First-principles data

At the DFT (r2SCAN) level, WRuO4 (Cmmm) shows a volume of 10.9 Å^3/atom.

At the GW (G0W0@PBE) level, Sc2InN3 (P-3m1) ((0001) in-plane biaxial strain of +3%) shows a calculated band gap of 2.09 eV.

At the DFT-PBEsol level, Ge3Si3N8 (C2) (remark: doubtful: it includes the strain energy of another functional's geometry) shows a formation energy from the elements of -0.72 eV atom⁻¹.

At the DFT-PBE level, K2TaNbSe6 (Pmm2) (remark: doubtful) shows an average DOS within approximately ±0.2 eV of the Fermi level of 0.225 states/eV per atom.